First-principles data

SiO_ads → O_ads + Si_ads on RhAl(110), Al/Rh-terminated / rev-vdW-DF2 (remark: this method missed its lab check) / activation barrier relative to the adsorbed reactant: 0.68 eV / TS energy vs. gas-phase reactant: -2.10 eV
cobalt monosilicide (space group P2_13), random substitution of silicon by phosphorus, 6% of Si sites, equivalent to 3.1 per 100 total lattice sites / GGA-PBEsol / N(E_F): 0.17 states/(eV atom)
amorphous In-Ga-Zn oxide (In:Ga:Zn = 4:2:3), O atom (bonded to 1 In, 1 Ga and 2 Zn; 2.61 Å from the defect) at an O vacancy holding one H (charge +1; as H on metal; the missing O was bonded to 2 In and 2 Ga; nearest metals Ga at 1.8 Å, Ga at 2.1 Å, In at 2.5 Å, In at 2.5 Å and Zn at 3.2 Å) / r²SCAN (remark: not checked against measurements; a learned potential made the glass; without the cell's charged background, about 0.2 eV higher per unit of positive charge; with the core hole its sign may differ) / initial-state oxygen 1s core-electron binding energy minus its mean value in the film without defects: 0.30 eV / initial-state O 1s core-level binding energy shift relative to the same atom in the defect-free structure: -0.16 eV
isolated system of one neutral boron atom and one neutral titanium atom, pair energy minus the sum of the isolated-atom energies, lowest state found / scalar-relativistic Hartree-Fock (remark: not checked against measurements) / interatomic potential at 0.35 Å: 729.4 eV / interatomic potential at 0.4 Å: 524.3 eV / interatomic potential at 0.45 Å: 390.3 eV / interatomic potential at 0.5 Å: 297.9 eV / interatomic potential at 0.6 Å: 177.6 eV / interatomic potential at 0.7 Å: 103.2 eV
initially clean NiSi(010) (Pnma setting, b the shortest axis) after adsorption of 7.1 F/nm², in-plane supercell area: 1.13 nm2 / r2SCAN+rVV10 (remark: a rebuilt layer, which a real surface needn't reach; the starting surface has a lower form) / number of back bonds broken in the simulation cell: 4
reaction Ru(cyclo[C(CHCH3)CHCHCHCH])(EtCp)* → Ru(EtCp)* + cyclo[C(CHCH3)CHCHCHCH]* on Ru(0001) / r2SCAN+rVV10//rev-vdW-DF2 (remark: the same calculation in rev-vdW-DF2 missed its lab check) / activation barrier relative to the adsorbed reactant: 0.13 eV
Ti-doped t-ZrO2 (P42/nmc, 12.5% Ti on cation sites), epitaxial constraint: polar phase (001), biaxial strain -2%, orientation of lowest energy for this phase, 1 SQS, Zr28Ti4O64 / r2SCAN+rVV10 / unit-cell volume per cation site: 32.48 Å3 / in-plane film stress, averaged over the two in-plane directions (tensile > 0): -9.3 GPa
gas-phase reaction SnH3(iPr) → SnH4 + propene / ωB97M-V//PBE0-D3(BJ) (remark: not checked against measurements) / 298 K reaction enthalpy: 88.8 kJ mol⁻¹ / G(products) − G(reactants) at 298 K and 1 bar: 47 kJ mol⁻¹ / G(products) − G(reactants) at 500 K and 1 bar: 18 kJ mol⁻¹ / G(products) − G(reactants) at 700 K and 1 bar: -10 kJ mol⁻¹
CH3CH2CH3* → CH3CH2CH2* + H* on the N-terminated ε-TaN(10-11) surface / harmonic transition-state theory on r2SCAN+rVV10//rev-vdW-DF2 (remark: the same calculation in rev-vdW-DF2 missed its lab check on barriers) / log10 of the forward rate constant in s⁻¹ at 200 °C: 9.6 / log10 of the forward rate constant in s⁻¹ at 300 °C: 10.1 / log10 of the forward rate constant in s⁻¹ at 400 °C: 10.5 / log10 k_b (s⁻¹ per site, unit coverages) at 300 °C: 1.1 / log10 of the reactive sticking coefficient at 300 °C: -0.1
symmetric cleavage of gas-phase HSCH2CH2SH to give CH2SH + CH2SH, parent molecule: 1,2-ethanedithiol / B2GP-PLYP-D3(BJ)//ωB97X-D3(BJ) (remark: not checked against measurements) / energy required to break the bond at T = 0 K: 3.22 eV
otherwise hydrogen-covered silicon (001)-(2×1) surface, reaction Si2H6(g) → Si2H5* + H* (dissociative adsorption) at neighbouring atoms of two dimers in one row (bare Si and bare Si), 2.36 nm² simulation cell / HSE06-D3(BJ)//r2SCAN+rVV10 (remark: not checked against measurements) / adsorption energy prior to reaction, negative for binding: -0.50 eV / product energy referenced to the separated reactants: -2.82 eV
the gas-phase dissociative electron attachment e⁻ + WS3 → WS2 + S⁻ / PBE0-D3(BJ)//ωB97X-D3(BJ) (remark: not checked against measurements; a ground state's spin is unsure) / minimum energy thermochemically required for the reaction at 0 K: 2.66 eV
the second transition state in the aqueous cleavage of the Si-N bond of Si(NH2)3-NH2 (a cluster model of silicon nitride) by H2O2 (keeping its O-O bond), 3 further explicit waters, etchant at 1 mol/L, associative path; at this point: Si-N breaks / ωB97M-V/SMD//B3LYP-D4 / Wiberg bond order between the central Si and the leaving N: 0.11 / net atomic charge of the silicon centre from intrinsic atomic orbitals: 1.77 e / net atomic charge of the leaving N from IAO population analysis: -0.85 e
intermediate complex in the ligand exchange WOF4 + AlH(CH3)2 → WH(O)F3 + Al(CH3)2F in the gas phase, on the singlet surface, new bonds made with the old ones still present / ωB97M-V//ωB97X-D3(BJ) (ωB97X-V for some structures) (remark: not checked against measurements) / relative enthalpy ΔH at 298 K (isolated reactants taken as zero): -142.0 kJ mol⁻¹
hexagonal wurtzite Al0.67Sc0.33N with a cation-site Be fraction of 8.33% and an anion-site O fraction of 8.33%, unstressed, disorder represented by a single Al28Sc16Be4N44O4 quasirandom cell / r2SCAN+rVV10 (remark: this method missed its lab check; functionals disagree widely) / k_t²: 20.9 %
gaseous OEt, name: ethoxyl radical / r2SCAN-D4//ωB97X-D3(BJ) (remark: not checked against measurements; a structure keeps a stray imaginary mode) / ionisation energy (vertical): 10.09 eV / adiabatic IP (cation undergoes rearrangement): 6.44 eV / vertical electron affinity: 1.32 eV
amorphous indium gallium zinc oxide with an atomic ratio of In:Ga:Zn = 1:2:1, In atom (neighbours O at 2.05, 2.14, 2.15, 2.18 and 2.35 Å; nearest metal Zn at 2.98 Å; 7.22 Å from the defect) at an O vacancy holding one H (charge 0; as H on metal; the missing O was bonded to 1 In, 1 Ga and 1 Zn; nearest metals In at 2.0 Å, Zn at 2.1 Å, Ga at 2.5 Å, Ga at 3.2 Å and Zn at 3.5 Å) / HSE06 on r2SCAN geometries (remark: not checked against measurements; a learned potential made the glass; this method's Ga and In couplings were 30 to 70% too small in two measured radicals; the isotropic part lacks core polarization; this form is never the stable one in HSE06) / ¹¹⁵In hyperfine tensor average (A_xx + A_yy + A_zz)/3: 27.2 MHz / smallest-magnitude eigenvalue of the In-115 hyperfine matrix: 26.1 MHz / principal hyperfine parameter A_ii of ¹¹⁵In (second largest in magnitude): 26.2 MHz / principal value of A(¹¹⁵In) with the largest magnitude: 29.2 MHz
CO2/hydroxylated m-HfO2(-111), OH density 2.3 nm⁻² terminal and 2.3 nm⁻² bridging, intact molecule, surface coverage 0.76 nm^-2 / ωB97M-V//r2SCAN+rVV10 (remark: not checked against measurements; at best metastable, as a reacted form is lower in r2SCAN+rVV10) / adsorption energy, defined as E(adsorbate/surface) − E(surface) − E(free adsorbate): -1.05 eV
gaseous WCl2(OH), name: dichloro(hydroxo)tungsten / ωB97M-V//ωB97X-D3(BJ) (remark: a ground state's spin is unsure) / W-centred 5d character of the orbital holding the additional electron in the structurally relaxed anion: 57 % / W-centred 6s character of the orbital holding the additional electron in the structurally relaxed anion: 36 % / proportion of the additional electron's orbital in the relaxed negative ion not described by the free atoms' occupied shells: 5 % / root-mean-square orbital radius r_rms of the excess electron (relaxed anion): 1.9 angstrom
a-Ta2O5 slab with 4.7 surface OH per nm², reaction O-H* + Hf(NMe2)4 → O-Hf(NMe2)3* + HNMe2 (Hf(NMe2)4 = tetrakis(dimethylamido)hafnium) at a full inhibitor layer of bis(dimethylamino)dimethylsilane (bound by SiMe2(NMe2)2 + H* → SiC4H12N* + C2H7N; 3.1 per nm²), less one molecule per cell,, surface cell area 1.27 nm², p = 10 Pa / transition-state theory on r2SCAN+rVV10 (remark: not checked against measurements; from a constrained structure, not a true saddle; one patch of a glass that a learned potential made; the slab has a lower form; with estimated vibrations) / Arrhenius activation energy of the surface reaction starting from the adsorbed state at 250 °C: 0.37 eV / log10 of the prefactor of the reaction from the adsorbed state in s⁻¹ at 250 °C: 8.5 / log10 of the first-order rate constant for reaction of the adsorbed species, in s⁻¹, at 250 °C: 4.9 / log10(k_−1/s⁻¹) for the reverse step at 250 °C: 4.8 / lg of the reactive collision probability at the surface at 250 °C: -6.1
Cp adlayer on Si-terminated TaSi2(10-12), periodic surface cell of 1.53 square nanometres / optB88-vdW//rev-vdW-DF2 (remark: not checked against measurements) / E_f per adsorbate at 0.7 nm⁻² (average, referenced to CH4(g) and H2(g)): 5.19 eV / E_f per adsorbate at 1.3 nm⁻² (average, referenced to CH4(g) and H2(g)): 5.26 eV / E_f per adsorbate at 2.0 nm⁻² (average, referenced to CH4(g) and H2(g)): 5.31 eV / E_f per adsorbate at 2.6 nm⁻² (average, referenced to CH4(g) and H2(g)): 5.34 eV / E_f per adsorbate at 3.3 nm⁻² (average, referenced to CH4(g) and H2(g)): 5.47 eV / E_f per adsorbate at 3.9 nm⁻² (average, referenced to CH4(g) and H2(g)): 5.52 eV
silanol-terminated SiO2 (α-cristobalite, (101) face) with 4.9 single ≡Si–OH sites per nm², Cl atom (bonded to B) of intact adsorbed BCl3, at a coverage of 0.61/nm² / PBEsol ΔSCF on r2SCAN+rVV10 geometries (remark: its lab check passed, but had no case like this) / Cl 2p3/2 XPS binding energy referred to the vacuum level of the surface before adsorption and calibrated to a single measured peak: 204.80 eV
hexagonal lanthanum(III) oxide (space group P-3m1), nitrogen–nitrogen defect pair (N_O–N_O), ground-state configuration in each charge state / DD-r2SCAN (remark: the supercell may bias an open shell's anisotropy; not checked against measurements) / lowest principal elastic dipole moment at charge +3 and E_F = E_v (positive sign: defect expands the lattice): 5.1 eV / intermediate principal value of the elastic dipole tensor (positive = expansive) for charge state +3, Fermi level at the VBM: 5.8 eV / P_max(q = +3, E_F = E_VBM), largest eigenvalue of the elastic dipole tensor (positive = expansion): 16.8 eV
surface-bound CO on aluminum-terminated Al3Ti(110) / r2SCAN+rVV10//rev-vdW-DF2 (remark: the same calculation in rev-vdW-DF2 missed its lab check on binding energies) / free energy of adsorption with harmonic vibrational contributions at 200 °C and 10 Pa: -0.15 eV / free energy of adsorption with harmonic vibrational contributions at 300 °C and 10 Pa: 0.08 eV / free energy of adsorption with harmonic vibrational contributions at 400 °C and 10 Pa: 0.31 eV
chd adsorbed on Rh(111) precovered with 1.9 acac per nm², 1.57 nm² cell, acac: acetylacetonate, chd: 1,3-cyclohexadiene / r2SCAN+rVV10//rev-vdW-DF2 (remark: the same calculation in rev-vdW-DF2 missed its lab check on clean surfaces; the slab's lower magnetic state isn't used; the clean surface's cell may differ in width) / weakening of adsorption relative to the clean surface (positive if weaker): 0.40 eV
amorphous Al2O3 with 7.2 OH per nm², reaction O-H* + WF6 → O-WF5* + HF at a full inhibitor layer of bis(dimethylamino)dimethylsilane (bound by SiMe2(NMe2)2 + H* → SiC4H12N* + C2H7N; 1.8 per nm²), 1.11 nm² cell, gas at 10 Pa / transition-state theory on rev-vdW-DF2//r2SCAN+rVV10 (remark: not checked against measurements; from a constrained structure, not a true saddle; one patch of a glass that a learned potential made; the slab has a lower form; the top may be a constrained point on the way into the layer; with estimated vibrations) / log10 of the first-order rate constant for reaction of the adsorbed species, in s⁻¹, at 400 °C: 7.4
gas-phase reaction e + RhOBr → RhO + Br⁺ + 2e / ωB97M-V//ωB97X-D3(BJ) (remark: not checked against measurements) / minimum energy thermochemically required for the reaction at 0 K: 14.35 eV
the gas-phase dissociative ionization e⁻ + Ir(EtCp) → Ir⁺ + EtCp + 2 e⁻ / CCSD(T)//ωB97X-D3(BJ) (remark: not checked against measurements; a large triples correction; includes a large, rough spin-orbit shift; a ground state's spin is unsure) / minimum energy thermochemically required for the reaction at 0 K: 11.77 eV
monoclinic HfO2(001) on amorphous SiO2, O vacancy with 2 La in place of 2 Hf beside it (charge 0; 0.9 Å into the monoclinic HfO2 from the interface; nearest its centre are La at 1.9 Å, La at 2.0 Å and O at 2.1 Å) in a stack / PBEsol on HSE06 geometries (remark: atoms' shifts narrowly missed their lab check; one small model of the interface; includes a wider rearrangement of the stack) / defect-induced O 1s BE shift without final-state effects (one atom 3.0 Å from the defect center, lower signed value of the 2 site types there): -0.01 eV / initial-state O 1s BE shift due to the defect for the atom with the higher of 2 distinct values 3.0 Å from its center: 0.50 eV / defect-induced initial-state Si 2p core-level shift for one atom 3.0 Å from the defect center: -0.37 eV / defect-induced O 1s BE shift without final-state effects (one atom 3.3 Å from the defect center, lower signed value of the 2 site types there): -0.27 eV / initial-state O 1s BE shift due to the defect for the atom with the higher of 2 distinct values 3.3 Å from its center: 0.01 eV / defect-induced initial-state Si 2p core-level shift for one atom 3.4 Å from the defect center: 0.21 eV
second transition state in the aqueous cleavage of the Ti-N bond of Ti(NH2)3-NHTi(NH2)3 (a cluster model of a nitrogen-rich nitride of Ti) by HF with H3O⁺, 3 further explicit waters, etchant at 1 mol/L, its parts already together, a path on which the metal first binds the new group; at this point: 2 H transfers / B3LYP-D4/C-PCM / Ti–N distance to the leaving group: 2.145 angstrom / modulus of the imaginary frequency ω_i: 944 1/cm
isolated system of one neutral sodium atom and one neutral tin atom, energies in the center-of-mass system, collision at zero impact parameter, lowest state found / scalar-relativistic LDA (remark: not checked against measurements) / distance of closest approach at 1000 eV: 0.509 angstrom / distance of closest approach at 3000 eV: 0.3403 angstrom
a single Ru adatom on W(110) with Sb in a quarter of its top layer / r2SCAN+rVV10 (remark: the adatom is metastable, as it's lower once it enters or rearranges the surface; the adatom is partly embedded, or the surface buckles under it; the added element's arrangement is assumed) / place-exchange energy with a surface atom: -1.917 eV